Simulation summary

Within LDA, neutral strontium on the hafnium site in SrHfO3 in R-3c, No. 167 (40 atoms per supercell, pure elements as reference) (remark: doubtful: it includes the strain energy of another functional's geometry) is found to have a formation energy of 8.8 eV. Within r2SCAN, a neutral O vacancy (3-fold site) in grattarolaite (Fe3PO7) in R3m (33-atom cell) (remark: not the ground state) is found to have a mean outward NN displacement Δr around the defect of 0.101 angstrom and a largest displacement of a host atom of 0.688 angstrom. HfZr3VN5 in I4mm, No. 107 was studied in HSE12s (remark: not the ground state), where its net magnetization equals 0.3 Bohr magnetons per atom. Arsenic incorporated on the phosphorus sublattice (6-fold site) in KZn4P3 in R-3m, No. 166 (1/12 substitution) was studied in r2SCAN, where its cell length a equals 4.026 angstrom, its cell length c equals 34.34 angstrom, its avg. dopant–NN distance (6 neighbors) equals 2.594 angstrom and its volume change per atom equals 0.837 %. Within HISS, a (10-10)-oriented Sc3NiAl3Si2 surface in P-62m, No. 189 (film 17.0 angstroms in thickness) is found to have an electron work function of 3.4 eV. a (11-20)-oriented Ti2AlC surface in R3m, No. 160 (film 6.1 angstroms in thickness) was studied in HSE06, where its calculated band gap E_g equals 0.0 eV. In the lab, bulk Ti2AlC (MAX phase, P63/mmc) shows a band gap of 0 eV (a metal, no gap). A neutral antimony vacancy (site 3 of 5) in In7PAsSb5 in P1, No. 1 (28 atoms per supercell, pure elements as reference) was studied in mBEEF (remark: doubtful: it includes the strain energy of another functional's geometry), where its formation energy equals 2.5 eV. Within MACE-MPA-0 (machine-learned potential), a neutral calcium vacancy in CaCu2SiS4 in I-42m, No. 121 (32 atoms per supercell, pure elements as reference) is found to have a formation energy of 4.0 eV.